Formula & Space group & System & Theory & Remark & Nearest-neighbor distance averaged over all atoms [Å] \\
\hline
dimanganese antimonide (Mn$_{2}$Sb) & P4/nmm & +4.5% shear strain between [001] and [110] & DFT (PBEsol) & not the ground state; doubtful & 2.624 \\